Calculated properties

According to r²SCAN-D4//ωB97X-D3(BJ), the abstraction reaction ReCl5 + H → ReCl4 + HCl in the gas phase (remark: the same calculation in ωB97M-V missed its lab check on activation energies; strong spin-orbit coupling is left out) has an activation enthalpy at 298 K (from separated reactants, quartet path) of 2.6 kJ/mol.
At the rev-vdW-DF2//r²SCAN+rVV10 level, the reaction CoCp(CO)2 → Co(C5H5)(CO)* + CO (CoCp(CO)2 = dicarbonyl(cyclopentadienyl)cobalt) on a-SiO2 slab with 4.1 surface OH per nm² (1.45 nm² cell) (remark: r2SCAN+rVV10 missed its lab check on barriers; one patch of a glass that a learned potential made; the slab has a lower form) shows an activation barrier (from the adsorbed state) of 2.24 eV and a transition-state energy (relative to the separated reactants) of 1.41 eV.
According to r²SCAN with HSE06 band edges, Zr-site Cu in ZrO2 (P42/nmc) (in the growth that favours it most, with chemical potentials relative to the elements of -0.47 eV for Cu and -8.96 eV for Zr) (remark: not checked against measurements) has a formation energy with Fermi level at valence band top (charge +6) of -6.03 eV, a formation energy with Fermi level at valence band top (charge +4) of -2.24 eV, a formation energy with Fermi level at valence band top (charge +3) of -0.60 eV, a formation energy with Fermi level at valence band top (charge +2) of 0.43 eV, a formation energy with Fermi level at valence band top (charge +1) of 1.96 eV and a formation energy with Fermi level at valence band top (charge 0) of 3.65 eV.
At the rev-vdW-DF2 level, an ordered monolayer of the phosphonic acid C6H7O3P (R-PO(OH)2 → RPO3H* + ½ H2, R = phenyl) on pristine Mo(110) (4.77 molecules per nm², 2 per cell) (remark: not checked against measurements) shows a reaction energy per molecule (from the uncoated surface and the gas, negative if favourable) of -3.23 eV, a reaction energy per area (from the uncoated surface and the gas, negative if favourable) of -15.4 eV/nm² and a work function of the uncoated surface of 4.83 eV.
At the r²SCAN-D4//ωB97X-D3(BJ) level, the gas-phase dissociative ionization e⁻ + Mo(CO)2(CNMe) → Mo(CO)(CNMe) + CO⁺ + 2 e⁻ (CNMe: methyl isocyanide) (remark: not checked against measurements; a ground state's spin is unsure) shows a thermochemical threshold energy at 0 K of 16.56 eV.
At the LAK on r²SCAN geometries level, a Ga atom (bonded to 4 O; 2.81 Å from the defect) at an O vacancy holding one H (charge -1; as H on metal; the missing O was bonded to 2 Ga and 1 Zn; nearest metals In at 2.0 Å, In at 2.1 Å, In at 2.4 Å, Ga at 2.8 Å and Ga at 3.5 Å) in amorphous InGaZnO4 (remark: such values missed their lab check; a learned potential made the glass; it may ionize in a larger cell; metals trap two of the electrons, and in HSE06 such forms are almost never as stable as charge +1) shows a quadrupole coupling C_Q of ⁷¹Ga of 23.6 MHz.
According to a mean-field microkinetic model on optB88-vdW//rev-vdW-DF2 (worse than guessing on published processes), thermally activated (plasma-free) ALD of NbSi2 on NbSi2(10-12) with Si termination, half-cycles in the order NbBr5, SiH4 (doses: 10 Pa for 2 s then 100 Pa for 10 s, with 5 s purges) (remark: this model missed its lab check; some by-products' volatility is assumed; saturation is unsure, as dense layers rebuild the surface; near this end, the outcome rests on a by-product's vapour pressure, which is very unsure) has a highest temperature of the ALD window (scanned from 50 to 400 °C) of 125 °C.
At the DD-r²SCAN + one-dimensional multiphonon theory with HSE06 coupling level, an O vacancy in zircon-type HfSiO4 (net spin 1 μB at charge -1 and 0 μB at charge -2) (remark: one charge is never the lowest (negative U); the spin is unsure; a lower electronic state was found; the repulsion is overstated; such values missed their lab check badly, and real capture can be far faster) shows a direct multiphonon capture cross-section at 300 K (electron capture at charge -1) of 5.2e-19 cm².
At the B3LYP-D4/C-PCM level, the third intermediate in the aqueous cleavage of the Si-O bond of Si(OSiH3)2(OH)-OSiH3 (a cluster model of SiO2) by water (helped by F⁻) (3 further explicit waters, etchant at 1 mol/L, associative path; at this point: adduct) shows a Si-O distance (bond to the leaving group) of 1.984 Å.
At the ωB97X-D3(BJ) level, gaseous RhBr⁺ (quartet, cation of: rhodium monobromide) shows a zero-point energy of 0.017 eV and a harmonic wavenumber of 281 cm-1.
At the RPBE level, the asymmetric 50.1° grain boundary (2 -3 0)/(-2 8 -7) (Σ39) in L12 Al3Sc (remark: not checked against measurements) shows a grain boundary energy of 0.99 J/m².
According to rev-vdW-DF2//r²SCAN+rVV10, the reaction Hf* + 4 Hacac(g) → Hf vacancy holding 4 H + Hf(acac)4(g) at a top Hf atom (originally bonded to 5 O) on uncovered amorphous HfO2 surface (1.19 nm² cell) (remark: r2SCAN+rVV10 missed its lab check on which materials etch; one patch of a glass that a learned potential made) has an overall reaction energy per atom removed of -3.39 eV.
According to r²SCAN-D4//ωB97X-D3(BJ), the gas-phase dissociative electron attachment e⁻ + ZnEt(NH2) → ZnEt + NH2⁻ (remark: not checked against measurements) has a thermochemical threshold energy at 0 K of 2.85 eV.
According to RPBE, Ni-for-Si substitution at the Σ5 (310)[001] STGB of fluorite NiSi2 (one antisite atom per 0.92 nm²) (remark: not checked against measurements) has a segregation energy from a substitutional site in bulk NiSi2 (negative if bound) (most stable site) of 0.07 eV.
According to B2GP-PLYP-D3(BJ)//ωB97X-D3(BJ), the gas-phase ion-pair formation e⁻ + Ni(OH) → Ni⁺ + OH⁻ + e⁻ (remark: not checked against measurements; the double hybrid and the other functionals disagree; spin-contaminated; an electronic state is unsure) has a thermochemical threshold energy at 0 K of 8.46 eV.
At the B3LYP-D4/C-PCM with no outer waters level, aqueous [LaF3(OH)(H2O)3]⁻ (distorted capped trigonal prismatic, singlet) shows a O-H bond length of the most positive H of 0.969 Å, a zero-point energy of 225.4 kJ/mol and a coordination number of La of 7.
According to rev-vdW-DF2, SiHOC(CH3)(CHC(CH3)(O)) adsorbed on Ni/Si-terminated NiSi(010) (axes b < a < c) has a O-Si bond length within the adsorbate of 1.93 Å and a Si-H bond length within the adsorbate of 1.50 Å.
At the B3LYP-D4/C-PCM with no outer waters level, the aqueous [Zr(O2)(H2O)6]²⁺ ion (distorted dodecahedral, singlet, ligand bound by 2 O; ligand, in any protonation state: peroxide) shows a O-H bond length of the most positive H of 0.971 Å, a zero-point energy of 399.2 kJ/mol and a coordination number of Zr of 8.
According to r²SCAN+SOC + Boltzmann transport with a constant relaxation time, V2IrB2 (Pnnm) (r2SCAN structure, axes c < a < b) (remark: the same calculation in r2SCAN missed its lab check on Hall coefficients for a constant mean free path; a component's sign depends on the scattering that is assumed; so anisotropic that a polycrystal's value can lie far from the mean) has an ordinary weak-field Hall coefficient at 295 K (negative if electron-like) (field along a) of -1.47 ×10⁻¹⁰ m³/C, an ordinary weak-field Hall coefficient at 295 K (negative if electron-like) (field along b) of 0.324 ×10⁻¹⁰ m³/C, an ordinary weak-field Hall coefficient at 295 K (negative if electron-like) (field along c) of -0.620 ×10⁻¹⁰ m³/C and an ordinary weak-field Hall coefficient at 295 K (negative if electron-like) (averaged over directions) of -0.588 ×10⁻¹⁰ m³/C.
At the HSE06-D3(BJ)//r²SCAN+rVV10 level, the reaction O-H* + MoO2Cl2 → O-MoO2Cl* + HCl at a full inhibitor layer of trimethoxy(propyl)silane (bound by Si(nPr)(OMe)3 + H* → SiC5H13O2* + CH4O; 2.0 per nm²), less one molecule per cell, on amorphous TiO2 with 4.1 OH per nm² (1.46 nm² cell) (remark: not checked against measurements; one patch of a glass that a learned potential made) shows a transition-state energy (relative to the separated reactants) of -0.36 eV, an activation barrier (from the adsorbed state) of 1.11 eV, a shift of the transition-state energy by the inhibitor (inhibited less uninhibited surface, each at its best site) of 0.70 eV, a reaction energy (from the separated reactants to the adsorbed products) of -0.81 eV and a reaction energy (from the separated reactants to the separated products) of -0.32 eV.
At the rev-vdW-DF2//r²SCAN+rVV10 level, the reaction Ge2H6(g) + H* → GeH3* + GeH4(g) (exchange with a surface group; the molecule's Ge atom gives one of its own H atoms to the leaving group, and takes the surface's) at a surface Si atom on Si(001)-(2×1):H with a single Ge atom directly beneath the reaction site (2.36 nm² cell) (remark: not checked against measurements; the saddle covers only part of the step) shows an activation barrier (from the adsorbed state) of 1.44 eV, a transition-state energy (relative to the separated reactants) of 1.10 eV, a reverse barrier (from the adsorbed products) of 1.40 eV and an overall barrier (largest rise from any state to a later one, desorption included) of 1.44 eV.
According to optB88-vdW//r²SCAN+rVV10, the reaction Ru(tmm)(CO)3 → Ru(tmm)(CO)2* + CO* (Ru(tmm)(CO)3 = tricarbonyl(trimethylenemethane)ruthenium) at a full inhibitor layer of butanethiol (bound by BuSH → C4H9S* + ½ H2; 5.6 per nm²), less one molecule per cell, on pristine (100) surface of TiN (1.78 nm² cell) (remark: not checked against measurements; a structure isn't fully relaxed; from a constrained structure, not a true saddle; the inhibitors move aside, over an unknown barrier; the reference layer relaxed to a lower form; the true top may be higher) has a transition-state energy (relative to the separated reactants) of 2.14 eV, an activation barrier (from the adsorbed state) of 2.75 eV and a shift of the transition-state energy by the inhibitor (inhibited less uninhibited surface, each at its best site) of 2.72 eV.
At the ωB97M-V//ωB97X-D3(BJ) level, the gas-phase dissociative ionization e⁻ + MgCp2 → MgCp + Cp⁺ + 2 e⁻ (remark: not checked against measurements) shows a thermochemical threshold energy at 0 K of 11.85 eV.
At the HSE06 level, oxygen vacancy (V_O) close to the interface between amorphous Al2O3 and amorphous InGa3Zn2O8 (4.9 Å into the amorphous InGa3Zn2O8 from interface 1, total charge +2, reaction: H in the O vacancy + H on a nearby anion → the vacancy + H2) (remark: one path at one site in one model; not checked against measurements) shows a forward barrier of 1.07 eV, a reverse barrier of 0.08 eV and a reaction energy (final less initial state) of 0.99 eV.